Simulation summary

crystal  space group  case  functional  remark  result
Si0.5Ge0.5(100) with every Si–Ge dimer saturated by OH (on Si) and H (on Ge), adjacent dimers in a row oppositely oriented  -  O atom (bonded to 2 Si of the surface; accepting an H bond from O) of reacted H2O2 (split into O (on Si), OH (on Si) and H2O (with OH from the slab, with no bond to the surface)), adsorption density 0.82 nm⁻²  r²SCAN ΔSCF on r²SCAN+rVV10 geometries  not checked against measurements; one random arrangement of the alloy; other products may be lower  core-level O 1s binding-energy shift (relative to O bonded to H and O in gaseous H2O2) -5.03 eV; initial-state part of the O 1s shift (relative to O bonded to H and O in gaseous H2O2) -1.37 eV; final-state (screening) part of the O 1s shift (relative to O bonded to H and O in gaseous H2O2) -3.66 eV
amorphous phase of In-Ga-Zn-O with 3:1:1 cation stoichiometry  -  In atom (bonded to 6 O at 2.11 to 2.35 Å), pristine structure from quench run 3  LAK on r²SCAN geometries  such values missed their lab check, which had only other elements; a learned potential made the glass  quadrupole coupling C_Q of ¹¹⁵In 166 MHz
SiCl2 adsorbed on Si-terminated NbSi2(10-12)  -  -  detailed balance with unit sticking on r²SCAN+rVV10//rev-vdW-DF2  the same calculation in rev-vdW-DF2 missed its lab check on binding energies  log10 of the desorption rate constant in s⁻¹ (200 °C) -7.4; log10 of the desorption rate constant in s⁻¹ (300 °C) -3.3; log10 of the desorption rate constant in s⁻¹ (400 °C) -0.4
amorphous Si2N2O (1.7 NH2/nm², 3.4 OH/nm², 3.4 NH/nm²)  -  reaction O-[C3H9Si]* + HfCl4 → O-HfCl3* + [C3H9Si]Cl at a full inhibitor layer of (dimethylamino)trimethylsilane (bound by SiMe3(NMe2) + H* → SiC3H9* + C2H7N; 2.5 per nm²), cell footprint 1.18 nm², gas pressure set to 10 Pa  transition-state theory on optB88-vdW//r²SCAN+rVV10  not checked against measurements; its edge-sharing tetrahedra may be unusually reactive; one patch of a glass that a learned potential made; the slab has a lower form; with estimated vibrations  Arrhenius activation energy of the reaction from the adsorbed state (250 °C) 1.97 eV; log10 of the rate constant of the reaction from the adsorbed state in s⁻¹ (250 °C) -5.9; log10 of the reverse rate constant in s⁻¹ (250 °C) 1.6; log10 of the rate constant of desorption of the gaseous product in s⁻¹ (250 °C) 13.0; log10 of the reaction probability per collision (250 °C) -19.4
one N atom replacing one O atom in amorphous In-Zn oxide (In:Zn atomic ratio 1:3)  -  O site originally coordinated by three Zn at 1.95, 1.98 and 2.01 Å and one In at 2.22 Å  DFT-r2SCAN  a learned potential made the glass; not checked against measurements, and a related check on crystals missed; a single hole may be bound too weakly; one site in one model  transition level below conduction band (0/-1) 0.71 eV; transition level above valence band (0/-1) 0.16 eV
amorphous Ga2O3  -  O atom (bonded to 3 Ga; 3.41 Å from the defect) at interstitial H (charge -1; as H on metal; nearest metals Ga at 1.6 Å, Ga at 2.2 Å, Ga at 2.5 Å, Ga at 2.6 Å and Ga at 3.2 Å)  DFT-r2SCAN  such values missed their lab check; a learned potential made the glass; usually not the lowest form at this charge; includes a lasting rearrangement of the glass  quadrupole coupling C_Q of ¹⁷O 5.66 MHz; field-gradient asymmetry η 0.55
bare TiN(100)  -  MoCl5 adsorbed on a full inhibitor layer of HCOOH (bound by HCOOH → CHO2* + ½ H2; 5.6 per nm²), 1.78 nm² cell  r²SCAN+rVV10  not checked against measurements; the adsorbed precursor is ionized, so this holds only at about one per cell  molecular adsorption energy (negative if bound) -1.57 eV
(2×1) Si(100) with F on every dimer atom, one each  -  etch step (*Si)GeF3 + HF(g) → *SiH + GeF4(g) (HF breaking the last Ge-Si back bond; once the site has reacted with 2 F2; Ge in place of the reacting Si atom), 1.18 nm² surface cell  RPBE//r²SCAN+rVV10  not checked against measurements  adsorption energy before reaction (negative if bound) 0.05 eV; reaction energy (from the separated reactants to the separated products) -0.73 eV; reaction energy (from the separated reactants to the adsorbed products, before desorption) -0.38 eV; desorption energy of the gaseous product -0.35 eV
aqueous [Zr(H2NSO3)(OH)3(H2O)3]  -  capped octahedral, singlet, ligand bound by 1 sulfuryl O; ligand, in any protonation state: sulfamate  ωB97M-V/SMD//B3LYP-D4 with 12 explicit outer waters  -  total intrinsic atomic orbital charge on the outer waters 0.04 e
t-zirconium(IV) oxide  -  Zr-site Mg (MgZr)  DD-RSH-CAM  -  highest stable charge 2 e; lowest stable charge -2 e
Ru(0001) surface reaction Cp → cyclo[CCHCHCHCH] + H (all species adsorbed)  -  -  optB88-vdW//rev-vdW-DF2  the same calculation in rev-vdW-DF2 missed its lab check  activation barrier from the adsorbed reactant 0.95 eV
gallium monoarsenide (GaAs)  F-43m  Ga-site Si in the core of the 90° Ga-core Shockley partial, Burgers vector 1/6⟨112⟩, line along ⟨110⟩, glide plane (111), core structure: glide set, with the double-period reconstruction, one defect per 16.0 Å of line  dielectric-dependent r²SCAN hybrid on r²SCAN geometries  the same calculation in r2SCAN missed its lab check in Si; includes the potential of a charged line, which depends on the cell  binding energy to the dislocation (positive if they attract, charge +1) 0.72 eV
L21 Rh2CuSn  -  -  DFT-HSE06  not checked against measurements  ballistic conductance per area (across the (001) plane) 0.597 ×10¹⁵ S/m²; ballistic conductance per area (across the (110) plane) 0.556 ×10¹⁵ S/m²; ballistic conductance per area (across the (111) plane) 0.573 ×10¹⁵ S/m²; ballistic conductance per area (mean over all planes) 0.574 ×10¹⁵ S/m²
vapor-phase Rh(CO)(NH3) splitting into neutral Rh(CO) and NH3 fragments  -  -  CCSD(T)//ωB97X-D3(BJ)  not checked against measurements  bond dissociation energy at 0 K 1.43 eV
(0001)-oriented wurtzite Al0.75Y0.25N between short-circuited niobium-terminated NbN(111) electrodes  -  8-cation-layer monodomain film, minority cations ordered in zigzag chains, sharp interfaces, NaCl-type NbN electrodes strained to the film lattice, layer index increasing in the direction of the polarization  r²SCAN+rVV10  not checked against measurements; the electrode is strained by up to 7.4%; an electrode reconstructed  mean cation Bader charge in cation plane 1 2.26 e; mean cation Bader charge in cation plane 2 2.27 e; mean cation Bader charge in cation plane 3 2.28 e; mean cation Bader charge in cation plane 4 2.28 e; mean cation Bader charge in cation plane 5 2.28 e; mean cation Bader charge in cation plane 6 2.28 e
gaseous Mo(NH2)3  -  name: triamidomolybdenum  binary-encounter-Bethe (BEB) theory on Hartree-Fock orbitals with an ωB97M-V threshold  not checked against measurements; Hartree-Fock's electronic state may differ from DFT's  total electron-impact ionization cross section at 70 eV 12.9 Å²; total electron-impact ionization cross section at 100 eV 12.7 Å²; total electron-impact ionization cross section at 200 eV 10.3 Å²; total electron-impact ionization cross section at 500 eV 6.11 Å²; total electron-impact ionization cross section at 1000 eV 3.72 Å²
LiPt  P-6m2  (10-10)-oriented single crystal, current direction [-12-10], completely diffuse boundary scattering at the surfaces  r²SCAN + a Boltzmann size-effect model  not checked against measurements; its bulk resistivity comes from a calculation that missed its lab check  square-wire resistivity at 295 K (5 nm wide) 9.28 μΩ cm; square-wire resistivity at 295 K (10 nm wide) 6.71 μΩ cm; square-wire resistivity at 295 K (20 nm wide) 5.22 μΩ cm
gas-phase dissociative ionization e⁻ + Ir(cod) → Ir + cod⁺ + 2 e⁻  -  cod: 1,5-cyclooctadiene  ωB97M-V//ωB97X-D3(BJ)  not checked against measurements; includes a large, rough spin-orbit shift  thermochemical threshold energy at 0 K 11.52 eV
second intermediate in the aqueous cleavage of the Si-Si bond of Si(SiH3)2(OH)-SiH3 (a cluster model of silicon) by HF2⁻  -  2 further explicit waters, etchant at 1 mol/L, associative path; at this point: with the bond broken and a new group on the center  B3LYP-D4/C-PCM  -  Si-Si distance (bond to the leaving group) 4.097 Å; Si-F distance (new bond) 1.649 Å; angle between the new bond and the bond to the leaving group 164 degrees
the reaction SiHCH3* → CH3* + SiH* on Ni-terminated δ-Ni2Si(100) (axes b < a < c)  -  -  RPBE//rev-vdW-DF2  not checked against measurements  reaction energy (each species adsorbed separately) 0.51 eV
surface reaction CH3C_ads → CH2C_ads + H_ads on NiSi(111), Ni/Si termination  -  -  optB88-vdW//rev-vdW-DF2  not checked against measurements  reaction energy (each species adsorbed separately) -0.26 eV
gas-phase dissociative ionization e⁻ + InH(OMe)2 → InH(OMe)⁺ + OCH3 + 2 e⁻  -  -  B2GP-PLYP-D3(BJ)//ωB97X-D3(BJ)  not checked against measurements  thermochemical threshold energy at 0 K 10.08 eV
decomposition of surface-bound BHF to surface-bound BF and hydrogen adatom on Rh(211)  -  -  optB88-vdW//rev-vdW-DF2  the same calculation in rev-vdW-DF2 missed its lab check; the saddle is mainly another motion than the bond's breaking  activation barrier from the adsorbed reactant 0.02 eV
GeSi3  P-4m2  interstitial Ru, an ordered alloy, in the growth that favours it most, with chemical potentials relative to the elements of -1.7 eV for Ru  r²SCAN with HSE06 band edges  a lower state may be missing; the defect may not keep this charge in a larger cell; not checked against measurements  formation energy with Fermi level at valence band top (charge +2) 3.38 eV